LAK with a full core hole on r2SCAN geometries predicts that an O atom (neighbours Ga at 1.82 Å (which has 4 O), Zn at 1.89 Å (4 O), Zn at 2.03 Å (4 O)) in amorphous In-Ga-Zn oxide (In:Ga:Zn = 1:1:2) (defect-free, quenched sample 3, 1 eV broadening, energy scale calibrated to ZnO's measured peak) (remark: such values missed their lab check; a learned potential made the glass) has an onset of the O K-edge absorption (where the cross-section reaches 0.25 Mb) of 532.29 eV, a centroid of the O K-edge absorption (over 528 to 548 eV) of 538.37 eV and a peak energy of the O K-edge absorption (the only peak) of 536.2 eV.
rev-vdW-DF2 predicts that cyclo[CCH2CH2CHCHCH2CH2CH]_ad + O_ad → cyclo[CCH2CH2CHCHCHCH2CH]_ad + OH_ad on the (211) surface of Rh (remark: this method missed its lab check; a lower path, on which other bonds change too, may exist) has an activation barrier from the separately adsorbed reactants of 1.52 eV.
r2SCAN gives an O atom (bonded to 4 Zn; 2.75 Å from the defect) at an O vacancy (charge +2; the missing O was bonded to 4 Zn; nearest metals Zn at 2.3 Å, Zn at 2.7 Å, Zn at 2.8 Å, Zn at 3.4 Å and Zn at 3.7 Å) in gallium zinc oxide (amorphous, 1 Ga per 5 Zn) (remark: such values missed their lab check; a learned potential made the glass) a quadrupole coupling C_Q of ¹⁷O of 2.26 MHz and a field-gradient asymmetry η of 0.32.
transition-state theory on r2SCAN-D4//PBE0-D3(BJ) gives the gas-phase reaction TiCp(NMe2)3 + H2O → TiCp(NMe2)2(OH) + HNMe2 (remark: not checked against measurements; the barrier from the reactants' complex may be much higher) a log10 of the rate per molecule in s⁻¹ under 100 Pa of the co-reactant (200 °C) of -0.7, a log10 of the rate per molecule in s⁻¹ under 100 Pa of the co-reactant (300 °C) of -0.3 and a log10 of the rate per molecule in s⁻¹ under 100 Pa of the co-reactant (400 °C) of -0.1.
RPBE//rev-vdW-DF2 predicts that the surface reaction CH3C(CH2)N_ads → CH3C(CH)N_ads + H_ads on CoSi(100), Co/Si termination has an activation barrier from the adsorbed reactant of 0.81 eV.
r2SCAN gives a substrate-free layer, 1.81 nm thick, parallel to the (110) plane of tetragonal MoSi2 (molybdenum disilicide) [I4/mmm] (8 atomic planes, ordered array of 5.6 H adatoms per nm² on the upper surface, at 300 K, current flow in the [1-1-1] direction) (remark: not checked against measurements) a ballistic conductance per width of 5.27 G₀/nm, a ballistic conductance per cross-sectional area of 0.225 ×10¹⁵ S/m², a ratio to the bulk's ballistic conductance per area of 1.67, a ratio to the bulk's conductivity (at the same constant relaxation time) of 1.24 and a ratio to the clean film's ballistic conductance (along the same crystal direction) of 0.824.
ωB97M-V//r2SCAN+rVV10 predicts that the reaction OH* + ethanedithiol → C2H5S2* + H2O (ethanedithiol = 1,2-ethanedithiol) on a-SiO2 (4.1 OH/nm²) (1.45 nm² supercell) (remark: not checked against measurements; one patch of a glass that a learned potential made; the slab has a lower form) has a reaction energy (from the separated reactants to the adsorbed products) of -0.17 eV, a reaction energy (from the separated reactants to the separated products) of 0.44 eV, a reaction energy (from the separated reactants to the separated products, with the surface annealed) of 0.27 eV and a desorption energy of the gaseous product of 0.61 eV.
optB88-vdW on rev-vdW-DF2 geometries predicts that an ordered monolayer of the amine C8H19N (R-NH2 → RNH2*, R = octyl) on bare Mo(110) (4.09 molecules per nm², 2 per cell) (remark: not checked against measurements) has a reaction energy per molecule (from the uncoated surface and the gas, negative if favourable) of -1.91 eV.
r2SCAN+rVV10 predicts that hydroxylated monoclinic HfO2(-111) with 2.3 terminal OH, 2.3 bridging OH and 2.3 H2O per nm², with H2S adsorbed (coverage 0.76 per nm², reacted: split into SH (on Hf) and H (on O), 1 S-H bond opened) (remark: not checked against measurements; other products may be lower) has a reactive adsorption energy from the gas (negative if exothermic) of -0.81 eV.
HSE06 on r2SCAN geometries predicts that an In atom (neighbours O at 2.07, 2.11, 2.22, 2.22 and 2.29 Å; nearest metal Ga at 2.79 Å; 5.17 Å from the defect) at an O vacancy (charge +1; the missing O was bonded to 1 In, 1 Ga and 1 Zn; nearest metals Ga at 1.6 Å, Zn at 2.4 Å, In at 3.3 Å, Zn at 3.3 Å and Zn at 3.4 Å) in reduced-density amorphous InGaZnO4 (ρ = 5.24 g cm⁻³) (remark: not checked against measurements; a learned potential made the glass; this method's Ga and In couplings were 30 to 70% too small in two measured radicals; the isotropic part lacks core polarization; this form is never the stable one in HSE06) has an isotropic ¹¹⁵In hyperfine coupling of 50.3 MHz, a principal ¹¹⁵In hyperfine value (smallest in size) of 49.6 MHz, a principal ¹¹⁵In hyperfine value (middle in size) of 49.7 MHz and a principal ¹¹⁵In hyperfine value (largest in size) of 51.7 MHz.
transition-state theory on RPBE with PBEsol's prefactor predicts that a single Co adatom on Ru(0001) with Si in a quarter of its top layer (remark: not checked against measurements; the added element's arrangement is assumed) has a rate per path of hopping in the easiest direction (25 °C) of 96000 s⁻¹, a rate per path of hopping in the easiest direction (100 °C) of 3.4e+06 s⁻¹, a rate per path of hopping in the easiest direction (250 °C) of 2e+08 s⁻¹ and a rate per path of hopping in the easiest direction (400 °C) of 1.9e+09 s⁻¹.
PBE0-D3(BJ)//ωB97X-D3(BJ) predicts that an intermediate of the gas-phase reaction HfCpCl3 + Si(NH2)4 → Hf(NH2)Cl3 + Si(NH2)3(cyclo[CHCHCHCHCH]) (singlet, with both the old and the new bonds; second reactant: a molecular model of an amino group; surface modeled: silicon nitride) (remark: not checked against measurements) has an enthalpy at 298 K relative to the separated reactants of 62.7 kJ/mol.
r2SCAN+rVV10 predicts that Re/1H-MoS2 free-standing monolayer with two adjacent top-face S monovacancies (one Re atom) (remark: this method missed its lab check; a second code binds it more weakly) has an energy relative to the free atom (at the transition state for passing through) of -1.76 eV.
r2SCAN gives charge-compensated Ba-doped tetragonal ZrO2 (P42/nmc) with Ba on 3.12% of cation sites and vacancies on 1.56% of O sites (in-plane lattice fixed to the polar phase's (001) plane at 0% biaxial strain, most stable orientation of this phase, one Zr31BaO63 special quasirandom structure) (remark: the same calculation in r2SCAN+rVV10 missed its lab check; the tetragonal cell is distorted, and is tetragonal only on average; linear only in small fields) a mean static permittivity (at fixed strain) of 41.2, a static permittivity normal to the film (at fixed strain, with its fourfold axis in the film's plane) of 44.9, a lowest principal static permittivity (at fixed strain) of 20.4, a middle principal static permittivity (at fixed strain) of 44.8 and a highest principal static permittivity (at fixed strain) of 58.5.
ωB97M-V//PBE0-D3(BJ) predicts that the gas-phase reaction Ru(Me-amd)2(CO)2 → RuH(Me-amd)(CO)2 + CH3NC(CH3)NCH2 (Me-amd: N,N'-dimethylacetamidinate) (remark: not checked against measurements) has a reaction enthalpy at 298 K of 190.7 kJ/mol.
a collision-limit estimate on r2SCAN-D4//PBE0-D3(BJ) predicts that the gas-phase reaction AlEt3(PH3) → AlEt3 + PH3 (remark: not checked against measurements) has a log10 of an upper bound on the high-pressure rate constant in s⁻¹ (200 °C) of 11.8 and a log10 of an upper bound on the high-pressure rate constant in s⁻¹ (300 °C) of 12.7.
r2SCAN predicts that Be and Ti co-doped wurtzite GaN (4.17% and 4.17% of cation sites, respectively) (cell and ions relaxed to zero stress, single Ga44Be2Ti2N48 SQS cell) (remark: not checked against measurements) has a lattice constant a of 3.175 Å and a lattice constant c of 5.160 Å.
B2GP-PLYP-D3(BJ)//ωB97X-D3(BJ) gives the gas-phase dissociative electron attachment e⁻ + SiH(NEt2) → SiH + NEt2⁻ (remark: not checked against measurements) a thermochemical threshold energy at 0 K of 3.37 eV.
optB88-vdW//rev-vdW-DF2 predicts that Me-amd* + H2O* → HMe-amd* + OH* on the Ni(111) surface (HMe-amd: N,N'-dimethylacetamidine, Me-amd: N,N'-dimethylacetamidinate) (remark: the same calculation in rev-vdW-DF2 missed its lab check) has an activation barrier from the separately adsorbed reactants of 0.26 eV.
r2SCAN predicts that a vacant O site near the interface of (001)-oriented monoclinic HfO2 on amorphous SiO2 (6.2 Å into the amorphous SiO2 from interface 2, at a site bonded to 2 Si, Fermi level at the VBM of monoclinic HfO2, against O2 molecules) (remark: one site in one model; includes a wider rearrangement of the stack; not converged with the cell's size; not checked against measurements) has a formation energy (charge +2) of 1.84 eV.
r2SCAN+rVV10 predicts that La-doped polar orthorhombic Hf0.5Zr0.5O2 (Pca2₁) with La on 6.25% of cation sites and charge-compensating vacancies on 1.56% of O sites ((111) film, 0% biaxial strain, Hf15Zr15La2O63 SQS cell, single domain, axis 1 = long axis, axis 3 ∥ P (fluorite reference)) (remark: not checked against measurements) has an elastic constant C44 of 87 GPa, an elastic constant C55 of 81 GPa and an elastic constant C66 of 114 GPa.
DD-PBE0 on HSE06 geometries predicts that Mg on C's site in C [Fd-3m] (charge +1, spin 3/2, about Td symmetry, nucleus: Mg with 12 C at 1.87 to 2.56 Å, part of the defect, 1.87 Å from the atom with the most spin) has a quadrupole coupling eQVzz/h of ²⁵Mg of 0.00 MHz and a net spin on the atom (in its Voronoi cell) of 0.191 electrons.
transition-state theory on HSE06-D3(BJ)//r2SCAN+rVV10 with a CCSD(T) cluster correction gives the reaction SiH4(g) → SiH3* + H* (dissociative adsorption) at two bonded surface atoms (bare Ge and bare Ge) on otherwise H-covered Ge(110) (1.36 nm² cell) (remark: r2SCAN+rVV10 missed its lab check on barriers) a log10 of the rate of crossing the barrier in s⁻¹ (from the gas at 1 Torr, per free site, 300 °C) of -2.6, a log10 of the rate of crossing the barrier in s⁻¹ (from the gas at 1 Torr, per free site, 400 °C) of -1.8, a log10 of the rate of crossing the barrier in s⁻¹ (from the gas at 1 Torr, per free site, 500 °C) of -1.2, a log10 of the rate constant of crossing the barrier in s⁻¹ (from the adsorbed state, 300 °C) of 3.9, a log10 of the rate constant of crossing the barrier in s⁻¹ (from the adsorbed state, 400 °C) of 5.0 and a log10 of the rate constant of crossing the barrier in s⁻¹ (from the adsorbed state, 500 °C) of 5.9.
LAK on r2SCAN geometries predicts that an O atom (bonded to 1 In and 2 Ga; 3.31 Å from the defect) at an O vacancy holding two H (charge 0; as two H on metals; the missing O was bonded to 3 In; nearest metals In at 1.9 Å, In at 2.2 Å, In at 2.3 Å, Zn at 2.9 Å and Zn at 3.2 Å) in In-Ga-Zn oxide (amorphous, 4:2:3 metal atomic ratio) (remark: such values missed their lab check; a learned potential made the glass) has a quadrupole coupling C_Q of ¹⁷O of 5.04 MHz.